compound, symmetry, case, method, result
CoCuPd8, Cmmm, at 3 GPa, DFT (LDA), magnetic moment 0.4 μB/atom
PtS2Se2Zr, C2/m, -, HISS+SOC, calculated band gap 1.2 eV